Computed values

With BLYP, we obtain for a neutral N interstitial in HfTi5V2N4 (Pm) (36-atom cell, from the pure elements) (remark: doubtful: it includes the strain energy of another functional's geometry) a ΔEf of -2.13 eV.
Calculations on a neutral Au vacancy (VAu) (site 2 of 2) in YPtAu2 (I-4m2) (36-atom supercell, elemental reference states) with GGA-PBEsol yield a ΔEf of 1.35 eV.
Calculations on a neutral P vacancy (VP) (site 2 of 3) in GaAlPSb (Pm) (24-atom supercell, elemental reference states) with SevenNet-l3i5+D3(BJ) (machine-learned potential) yield a ΔEf of 3.43 eV.
Calculations on a neutral Cu-on-Al antisite in PtCu2Al (C2/m) (36-atom cell, from the pure elements) with PET-MAD-S 1.6 (machine-learned potential) yield a ΔEf of 1.19 eV.
With OFR2, we obtain for a neutral W vacancy in Ta4Nb3W (P4/mmm) (32-atom cell, from the pure elements) (remark: doubtful: it includes the strain energy of another functional's geometry) a ΔEf of 3.02 eV.
With r2SCAN+D3(BJ)-ATM, we obtain for a neutral As vacancy (VAs) (site 2 of 2) in In3PAs2 (P21) (24-atom supercell, elemental reference states) a ΔEf of 2.76 eV.
Calculations on a neutral Mg vacancy (VMg) in Mg2TiIn3S8 (R-3m) (28-atom supercell, elemental reference states) with HSE (remark: doubtful: it includes the strain energy of another functional's geometry) yield a ΔEf of 3.72 eV.
With r2SCAN+rVV10, we obtain for a neutral Se vacancy (VSe) (site 1 of 2) in Cd8S3Se3Te2 (Pm) (32-atom supercell, elemental reference states) (remark: doubtful: it includes the strain energy of another functional's geometry) a ΔEf of 3.17 eV.
With r²SCAN, we obtain for a neutral Ga vacancy (VGa) (site 2 of 4) in Ga9NAs8 (P31m) (36-atom supercell, elemental reference states) (remark: doubtful) a ΔEf of 3.15 eV.
Calculations on the neutral Li interstitial (Li_i) in SnSi5 (Cmc21) (36-atom simulation cell, Sn-rich chemical potentials) with PET-OMat-S (machine-learned potential) yield a ΔEf of -0.40 eV.
Calculations on the neutral In self-interstitial (In_i) in Sr8In2P (P-1) (33-atom supercell, elemental reference states) with r2SCAN+SOC (remark: doubtful: it includes the strain energy of another functional's geometry) yield a ΔEf of -0.75 eV.
With AM05, we obtain for a neutral In vacancy (VIn) (site 2 of 3) in Au4In7Bi (P-43m) (24-atom supercell, elemental reference states) (remark: doubtful: it includes the strain energy of another functional's geometry) a ΔEf of 1.35 eV.